DFT (LDA) gives Hf2MoSi2Ta(100) surface [Pmn2_1] (5.3 Å thin film) a N(E) within ~0.2 eV of E_F of 0.896 states/eV per atom.

PET-OMat-S (machine-learned potential) predicts that Sb_Sn (5-fold site) in Ba2BiPd4Sn3 [C222] (substituted fraction x = 1/9) has an energy of substitution of -0.22 eV.

DFT-PBEsol gives the (110) surface of Sc4PdAg3 [P4/mmm] (7.1 Å film) a N(E) within ~0.2 eV of E_F of 1.067 states/eV per atom.

DFT (LDA) gives Ge substituting for Al in Sc9ZrAl2 [P4/mmm] (1 in 4) (remark: doubtful: it includes the strain energy of another functional's geometry) an energy of substitution of -0.72 eV.

DFT-r2SCAN gives Fe6Ge4Zr(0001) surface [R-3m] (6.6 Å thin film) (remark: not the ground state) a WF of 5.11 eV.

DFT-HSE06 predicts that S_N (site 2 of 5) in Ga2In3N5 [Cm] (substituted fraction x = 1/15) has a calculated largest spacing between adjacent energy levels near the Fermi level of 0.591 eV and a calculated E_LUMO − E_HOMO of 0.000 eV.

revTPSS predicts that N_O in Ac2MgNiO6 [Fm-3m] (substituted fraction x = 1/24) has a calculated largest spacing between adjacent energy levels near the Fermi level of 0.458 eV and a calculated E_LUMO − E_HOMO of 0.000 eV.

HSEsol predicts that Ag2BrCl [Fmm2] has a calculated band gap of 2.58 eV.